{"formula": "Zr2Sn2S4TeSe3", "case": "2D sheet", "xc": "DFT (PBEsol)", "remark": "doubtful", "energy of mixing from ZrSnS2Se2 and ZrSnS2Te2 as such sheets [meV/atom]": 0.001}